DFT results

formula; space group; functional; remark; formation energy per atom [eV per atom]
rhombohedral AuNiS₂; R3̄m; DFT-PBEsol; -; -0.29
orthorhombic Au₂SbTe; Amm2; DFT-PBEsol; -; -0.02
rhombohedral GeBiTe₃; R3̄; PBEsol+D3(BJ); -; -0.11
tetragonal LiLaS₂; I4₁/amd; DFT-HSE06; -; -2.00
rhombohedral Gd₂B; R3̄m; DFT-HSE06; -; 0.07
tetragonal SrAl₂Se₄; I422; AM05; doubtful: it includes the strain energy of another functional's geometry; -1.27
AuAlSe2; I-42d; MACE-MPA-0 (machine-learned potential); -; -0.48
tetragonal ZnAl₂SnSb₄; I4̄2m; r²SCAN+SOC; -; -0.18
orthorhombic Hf₂TiSi₆; C222; DFT-r2SCAN; -; -0.46
tetragonal Pt₂ZnAl; P4/mmm; r²SCAN+SOC; -; -0.80
cubic CsSrIrH₆; F4̄3m; rev-vdW-DF2; -; -0.44
tetragonal ordered Pt₂Ge₀.₅Si₀.₅; P4/mmm; r²SCAN-L; -; -0.50